r²SCAN gives Cu2 K1 S4 V1 (No. 40) a vibrational free energy (50 K) of 39 meV/atom, a vibrational free energy (100 K) of 35 meV/atom, a vibrational free energy (200 K) of 16 meV/atom, a vibrational free energy (298 K) of -12 meV/atom, a vibrational free energy (600 K) of -139 meV/atom and a vibrational free energy (1000 K) of -367 meV/atom.
r²SCAN gives Gd1 Re4 Si2 (No. 58) a vibrational free energy (50 K) of 39 meV/atom, a vibrational free energy (100 K) of 36 meV/atom, a vibrational free energy (200 K) of 20 meV/atom, a vibrational free energy (298 K) of -6 meV/atom, a vibrational free energy (600 K) of -127 meV/atom and a vibrational free energy (1000 K) of -347 meV/atom.
r²SCAN gives C-type neodymia a vibrational free energy (50 K) of 52 meV/atom, a vibrational free energy (100 K) of 50 meV/atom, a vibrational free energy (200 K) of 39 meV/atom, a vibrational free energy (298 K) of 18 meV/atom, a vibrational free energy (600 K) of -82 meV/atom and a vibrational free energy (1000 K) of -273 meV/atom.
r²SCAN predicts that Ge3Si2O(PO4)6 (P-31c) has a vibrational free energy (50 K) of 102 meV/atom, a vibrational free energy (100 K) of 101 meV/atom, a vibrational free energy (200 K) of 95 meV/atom, a vibrational free energy (298 K) of 84 meV/atom, a vibrational free energy (600 K) of 20 meV/atom and a vibrational free energy (1000 K) of -116 meV/atom.
r²SCAN+rVV10 gives Br1 H2 Tb1 (No. 166) a vibrational free energy (50 K) of 105 meV/atom, a vibrational free energy (100 K) of 103 meV/atom, a vibrational free energy (200 K) of 91 meV/atom, a vibrational free energy (298 K) of 72 meV/atom, a vibrational free energy (600 K) of -13 meV/atom and a vibrational free energy (1000 K) of -175 meV/atom.
r²SCAN+rVV10 gives In3 Te4 (No. 166) a vibrational free energy (50 K) of 15 meV/atom, a vibrational free energy (100 K) of 7 meV/atom, a vibrational free energy (200 K) of -26 meV/atom, a vibrational free energy (298 K) of -70 meV/atom, a vibrational free energy (600 K) of -252 meV/atom and a vibrational free energy (1000 K) of -552 meV/atom.
r²SCAN gives Au1 P1 (No. 74) a vibrational free energy (50 K) of 39 meV/atom, a vibrational free energy (100 K) of 33 meV/atom, a vibrational free energy (200 K) of 10 meV/atom, a vibrational free energy (298 K) of -22 meV/atom, a vibrational free energy (600 K) of -161 meV/atom and a vibrational free energy (1000 K) of -403 meV/atom.
r²SCAN gives BaReH9 (Cmcm) a vibrational free energy (50 K) of 179 meV/atom, a vibrational free energy (100 K) of 177 meV/atom, a vibrational free energy (200 K) of 170 meV/atom, a vibrational free energy (298 K) of 158 meV/atom, a vibrational free energy (600 K) of 103 meV/atom and a vibrational free energy (1000 K) of -8 meV/atom.
r²SCAN+rVV10 gives yellow-phase cesium tin triiodide a vibrational free energy (50 K) of 9 meV/atom, a vibrational free energy (100 K) of -4 meV/atom, a vibrational free energy (200 K) of -45 meV/atom, a vibrational free energy (298 K) of -99 meV/atom, a vibrational free energy (600 K) of -308 meV/atom and a vibrational free energy (1000 K) of -645 meV/atom.
r²SCAN gives B6 Ta5 (No. 65) a vibrational free energy (50 K) of 75 meV/atom, a vibrational free energy (100 K) of 73 meV/atom, a vibrational free energy (200 K) of 65 meV/atom, a vibrational free energy (298 K) of 51 meV/atom, a vibrational free energy (600 K) of -28 meV/atom and a vibrational free energy (1000 K) of -188 meV/atom.
r²SCAN gives Ba1 N2 Si1 (No. 64) a vibrational free energy (50 K) of 79 meV/atom, a vibrational free energy (100 K) of 77 meV/atom, a vibrational free energy (200 K) of 66 meV/atom, a vibrational free energy (298 K) of 49 meV/atom, a vibrational free energy (600 K) of -36 meV/atom and a vibrational free energy (1000 K) of -202 meV/atom.
r²SCAN+U+rVV10 gives VBr₂ (vanadium dibromide) (No. 164) a vibrational free energy (50 K) of 27 meV/atom, a vibrational free energy (100 K) of 22 meV/atom, a vibrational free energy (200 K) of 1 meV/atom, a vibrational free energy (298 K) of -32 meV/atom, a vibrational free energy (600 K) of -176 meV/atom and a vibrational free energy (1000 K) of -427 meV/atom.